{"formula": "α-cristobalite SiO2(101) with 4.9 single silanols per nm²", "case": "Si atom (in C3H9O4Si; bonded to H and 2 O, and to O of the surface) of the adsorbed product of the step O-SiHMe(OEt)* + O3 → O-SiH(OEt)(OOOMe)* (earlier: SiHMe(OEt)2 binds at O-H and loses OEt as EtOH), coverage 0.61 per nm²", "xc": "r²SCAN ΔSCF on r²SCAN+rVV10 geometries", "remark": "its lab check passed, but had no case like this; the product may have lower forms", "E_B(Si 2p3/2) (adsorbate-free surface E_vac = 0, calibrated to one experimental line) [eV]": 108.05, "Si 2p3/2 core-level shift with respect to the substrate line [eV]": -0.59, "initial-state contribution to the Si 2p3/2 core-level shift relative to the substrate peak [eV]": -0.55, "ΔBE_final(Si 2p3/2) vs. substrate peak [eV]": -0.04}
{"formula": "bare AlN(10-10)", "case": "Si atom (in Cl3Si; bonded to 3 Cl, and to N of the surface) of the adsorbed product of the step Si2Cl6 → SiCl3* + SiCl3* (SiCl3 = trichlorosilyl), coverage 1.08 per nm²", "xc": "r²SCAN ΔSCF on r²SCAN+rVV10 geometries", "remark": "its lab check passed, but had no case like this; the product may have lower forms", "E_B(Si 2p3/2) (adsorbate-free surface E_vac = 0, calibrated to one experimental line) [eV]": 108.35}
{"formula": "Si0.5Ge0.5(100)-(2×1):Cl with one Cl per dimer atom", "case": "surface Si atom (bonded to Si and 2 Ge, and to O of the adsorbate; 4.6 Å below the adsorbate-free surface's top heavy atom) beside reacted O3 (split into 2 × O (on Si) and O (on Ge and Si)), surface concentration Γ = 0.82 nm⁻²", "xc": "PBEsol ΔSCF on r²SCAN+rVV10 geometries", "remark": "one random arrangement of the alloy; other products may be lower", "E_B(Si 2p3/2) (adsorbate-free surface E_vac = 0, calibrated to one experimental line) [eV]": 106.14, "Si 2p3/2 core-level shift with respect to the substrate line [eV]": 0.78}
{"formula": "hydroxylated wz-ZnO(0001) (5.6 μ-OH nm⁻²)", "case": "Si atom (in C4H13N2Si; bonded to H and 2 N, and to O of the surface) of the adsorbed product of the step O-H* + SiH(NMe2)3 → O-SiH(NMe2)2* + HNMe2, surface concentration Γ = 0.92 nm⁻²", "xc": "PBEsol ΔSCF on r²SCAN+rVV10 geometries", "remark": "its lab check passed, but had no case like this; the slab has an unscreened polarization field; the slab's own field lowers the top's lines by roughly 0.2 eV against the substrate's; the product may have lower forms", "E_B(Si 2p3/2) (adsorbate-free surface E_vac = 0, calibrated to one experimental line) [eV]": 104.50}
{"formula": "hydroxylated monoclinic ZrO2(-111), with 4.5 bridging OH per nm²", "case": "Si atom (bonded to 3 H and Si, and to 2 O of the surface) of intact adsorbed Si2H6, coverage 0.75 per nm²", "xc": "HSE06 ΔSCF on r²SCAN+rVV10 geometries", "remark": "its lab check passed, but had no case like this; a bond of the surface opens", "E_B(Si 2p3/2) (adsorbate-free surface E_vac = 0, calibrated to one experimental line) [eV]": 105.05}
{"formula": "pristine (010) facet of Pnma NiSi (smallest lattice constant b)", "case": "surface Si atom (bonded to 4 Ni and Si, and to O of the adsorbate; 0.1 Å above the adsorbate-free surface's top heavy atom; one of 3 alike) beside intact adsorbed Ti(OMe)4, surface concentration Γ = 0.89 nm⁻²", "xc": "r²SCAN ΔSCF on r²SCAN+rVV10 geometries", "remark": "its lab check passed, but had no case like this; the thin slab distorts; the surface is metastable, as it has a lower form; partly dissociated, with a bond stretched by over 18%", "binding energy of the Si 2p3/2 photoemission line (zero at the Fermi level, calibrated using one measured line) [eV]": 100.03, "Si 2p3/2 core-level shift with respect to the substrate line [eV]": 0.46, "initial-state contribution to the Si 2p3/2 core-level shift relative to the substrate peak [eV]": 0.28, "ΔBE_final(Si 2p3/2) vs. substrate peak [eV]": 0.18}
{"formula": "Si-terminated bare CoSi2(111) surface (outermost trilayer Si-Co-Si)", "case": "surface Si atom (bonded to 3 Co and 2 Si, and to Br and Ti of the adsorbate; 0.1 Å below the adsorbate-free surface's top heavy atom; one of 2 alike) beside intact adsorbed TiBr4, surface concentration Γ = 0.91 nm⁻²", "xc": "r²SCAN ΔSCF on r²SCAN+rVV10 geometries", "remark": "its lab check passed, but had no case like this; partly dissociated, with a bond stretched by over 18%; at best metastable, as a reacted form is lower", "binding energy of the Si 2p3/2 photoemission line (zero at the Fermi level, calibrated using one measured line) [eV]": 99.30, "Si 2p3/2 core-level shift with respect to the substrate line [eV]": -0.09, "initial-state contribution to the Si 2p3/2 core-level shift relative to the substrate peak [eV]": 0.05, "ΔBE_final(Si 2p3/2) vs. substrate peak [eV]": -0.14}
{"formula": "hydroxylated α-Al2O3 (0001) facet with bridge-bonded OH at a surface concentration of 15.3/nm²", "case": "Si atom (in a molecule with no bond to the surface; bonded to 3 O and C) of intact adsorbed SiPh(OMe)3, surface concentration Γ = 0.73 nm⁻²", "xc": "PBEsol ΔSCF on r²SCAN+rVV10 geometries", "remark": "its lab check passed, but had no case like this", "E_B(Si 2p3/2) (adsorbate-free surface E_vac = 0, calibrated to one experimental line) [eV]": 106.82}
{"formula": "amorphous HfO2 with 6.7 OH per nm²", "case": "Si atom (bonded to 2 Cl, and to O of the surface) of intact adsorbed SiCl2, coverage 0.84 per nm²", "xc": "PBEsol ΔSCF on r²SCAN+rVV10 geometries", "remark": "its lab check passed, but had no case like this; one small patch, and a learned potential made the glass; a bond of the surface opens", "E_B(Si 2p3/2) (adsorbate-free surface E_vac = 0, calibrated to one experimental line) [eV]": 105.30}
{"formula": "bare Si(100), with buckled dimers (p(2×2))", "case": "surface Si atom (bonded to 3 Si, and to Cl and W of the adsorbate; 0.6 Å below the adsorbate-free surface's top heavy atom; one of 2 alike) beside reacted WCl5 (split into Cl3W (on Si) and 2 × Cl (on Si)), coverage 0.85 per nm²", "xc": "r²SCAN ΔSCF on r²SCAN+rVV10 geometries", "remark": "its lab check passed, but had no case like this; other products may be lower", "E_B(Si 2p3/2) (adsorbate-free surface E_vac = 0, calibrated to one experimental line) [eV]": 105.15, "Si 2p3/2 core-level shift with respect to the substrate line [eV]": 0.91, "initial-state contribution to the Si 2p3/2 core-level shift relative to the substrate peak [eV]": 0.84, "ΔBE_final(Si 2p3/2) vs. substrate peak [eV]": 0.07}
{"formula": "bare β-Si3N4 (0001) surface", "case": "surface Si atom (bonded to 3 N, and to O of the adsorbate; 0.2 Å below the adsorbate-free surface's top heavy atom; one of 2 alike) beside reacted hexafluoroacetylacetone (enol) (split into C5HF6O2 (on N and Si) and H (on N)), surface concentration Γ = 0.67 nm⁻²", "xc": "PBEsol ΔSCF on r²SCAN+rVV10 geometries", "remark": "its lab check passed, but had no case like this; the surface is metastable, as it has a lower form; other products may be lower", "E_B(Si 2p3/2) (adsorbate-free surface E_vac = 0, calibrated to one experimental line) [eV]": 107.51, "Si 2p3/2 core-level shift with respect to the substrate line [eV]": 0.79}
{"formula": "distorted cubic TaN(100) without adsorbates", "case": "Si atom (bonded to H and 3 C) of intact adsorbed SiHMe3, surface concentration Γ = 0.65 nm⁻²", "xc": "PBEsol ΔSCF on r²SCAN+rVV10 geometries", "remark": "its lab check passed, but had no case like this; the thin slab distorts; the surface is metastable, as it has a lower form; the slab is probably too thin, so it may be 0.4 eV off; at best metastable, as a reacted form is lower; the hole is probably overscreened in this small cell", "binding energy of the Si 2p3/2 photoemission line (zero at the Fermi level, calibrated using one measured line) [eV]": 101.62}